Calculated properties

According to r2SCAN, VFe6Al (space group P4/mmm) (remark: metallic, and in good metals electrons carry most of the heat) has a bulk over shear modulus of 1.89, a longitudinal sound speed of 6.11 km/s, a transverse sound speed of 3.40 km/s, a mean sound speed of 3.79 km/s, a Debye temperature of 491 K and a minimum lattice thermal conductivity of 1.4 W/(m K).
At the r2SCAN level, ScTaCr4 (space group F-43m) shows a volume of 14.1 Å³ per atom.
At the r2SCAN level, Fe3Pd4Cu (space group P4/mmm) shows a formation energy of -0.12 eV per atom.
At the r2SCAN+rVV10 level, C3H9Cl2CuNO2 (space group P21/c) shows a net magnetic moment of 0.06 μB per atom.
At the r2SCAN level, Ta2NbSi6 (space group C222) shows a unscreened plasma energy of free electrons of 3.57 eV, a least unscreened plasma energy over polarisations of 3.15 eV, a lowest plasmon of 21.00 eV, a sunlight absorbed by an opaque piece of 50 %, a daylight through a 10 nm film of 18 % and a width of hyperbolic range of 0.00 eV.
According to r2SCAN+U+rVV10, RbMn(O2)Cl3 (space group Pcca) has a nearest neighbours (O–O) of 1.29 Å, a nearest neighbours (Mn–O) of 2.00 Å, a nearest neighbours (Mn–Cl) of 2.27 Å and a nearest neighbours (Rb–O) of 3.17 Å.
According to r2SCAN + SOC, Tl3NbSe3S (space group R3m) has a r2SCAN gap with the coupling of 1.85 eV.
At the r2SCAN+rVV10 level, La4IrTe3 (space group Cmmm) shows a states at the Fermi level per eV per atom of its element (La 5d) of 1.10, a states at the Fermi level per eV per atom of its element (La 4f) of 0.10, a states at the Fermi level per eV per atom of its element (Ir 5d) of 0.19, a states at the Fermi level per eV per atom of its element (Te 5s) of 0.008 and a states at the Fermi level per eV per atom of its element (Te 5p) of 0.099.
At the HSE06 level, K3Sr2PaTe6 (space group C2/m) shows a calculated least direct gap of 2.35 eV, a calculated band gap with spin-orbit coupling of 2.05 eV and a calculated least direct gap with spin-orbit coupling of 2.14 eV.
At the r2SCAN+rVV10 level, K5NaO2Br2 (space group Amm2) shows an electron density of states mass of 0.39 m_e, an effective density of conduction states at 300 K of 6e+18 per cm³, a distance to the next conduction band of 1.61 eV, a hole mass of 2.2 m_e, a hole density of states mass of 6.4 m_e and an effective density of valence states at 300 K of 4.1e+20 per cm³.
At the r2SCAN+rVV10 level, C10H6N8 (space group P21/c) shows a mean Bader basin volume (C) of 8.5 Å³, a mean Bader basin volume (H) of 6.0 Å³ and a mean Bader basin volume (N) of 14.5 Å³.
At the r2SCAN+rVV10 level, La2BiS (space group R-3m) shows a band centre from the Fermi level (filled shells, Bi 6p) of -2.12 eV, an electrons per atom (filled shells, S 3p) of 4.6 and a band centre from the Fermi level (filled shells, S 3p) of -4.49 eV.
According to r2SCAN, SC16 GaAs has a colour CIELAB (L*) of 74, a colour CIELAB (a*) of 0.00, a colour CIELAB (b*) of -3 and a colour CIELAB (C*) of 3.
At the r2SCAN+rVV10 level, CaNi (space group P63/mmc) shows an interband ε2 (0.5 eV) of 16, an interband ε2 (0.75 eV) of 36, an interband ε2 (1 eV) of 25, an interband ε2 (1.25 eV) of 13, an interband ε2 (1.5 eV) of 13 and an interband ε2 (2 eV) of 10.
According to r2SCAN, BaCu2BSe4 (space group I-42m) has a colour CIELAB (L*) of 49, a colour CIELAB (a*) of -2, a colour CIELAB (b*) of -10 and a colour CIELAB (C*) of 11.
At the r2SCAN level, Ta2RhIrSn2 (space group Pm) shows a mean electron effective mass of 0.31 electron masses.